r2SCAN+rVV10 predicts that Si₀.₅Ge₀.₅(100)-(2×1) with one H on each dimer atom, after exchanging 3.3 H per nm² for I (1.23 nm² cell) (remark: from a provisional projection; one random arrangement of the alloy) has an average I–Ge ICOHP of added I bonded to 1 Ge of -5.00 eV and an avg. I-Ge bond order from ICOBI, added I on 1 Ge of 0.93.
r2SCAN on r2SCAN+rVV10 geometries gives a surface Ir atom (bonded to 9 Ir, and to N of the adsorbate; 0.3 Å above the adsorbate-free surface's top heavy atom; one of 3 alike) beside intact adsorbed ZrCp(NMe2)3 on bare Ir(111) (coverage 0.98 per nm²) (remark: at best metastable, as a reacted form is lower) an Ir Bader charge (ground state) of -0.02 e and a Bader charge on core-ionised Ir, counting the hole's positive charge of -0.15 e.
HSE06 on r2SCAN geometries gives an O atom (bonded to 3 In and 1 Zn at 1.92 to 2.40 Å) in amorphous phase of In-Ga-Zn-O with 3:1:2 cation stoichiometry (defect-free, quenched sample 1) (remark: such values missed their lab check; a learned potential made the glass) an electric quadrupole coupling constant C_Q of the O-17 nucleus of -2.70 MHz.
HSE06 on r2SCAN+rVV10 geometries gives Pca21-phase Hf₀.₅Zr₀.₅O₂ doped with 6.25% La and 3.12% Ge (cation-site basis) and containing 1.56% compensating O vacancies (O-site basis) (stress-free, one quasi-random Zr15Hf14La2GeO63 cell, uniform polarization reversal with oxygen crossing the cation planes, through Pbcm) a theoretical energy gap (at the transition state) of 5.16 eV.